{"formula": "Rb2AgP", "sg": "Cmcm", "xc": "hybrid DFT (HSE06)", "calculated minimum direct band gap [eV]": 1.79}